DFT results

Ni5SiO8 (P-31m)
functional: r²SCAN+U
remark: the magnetic order is undecided
net magnetic moment μ: 0.6 μ_B/atom

Sc$_2$CdAl (Fm$\bar{3}$m)
functional: r²SCAN
shear modulus G: 43 GPa
modulus of elasticity: 109 GPa

NpRh$_4$As$_3$ (P4/mmm)
functional: PBE
formation energy per atom: -0.5 eV atom⁻¹

Rb$_2$KFeF$_5$ (P4/nmm)
functional: r²SCAN+U
mean atomic volume: 18 Å³ per atom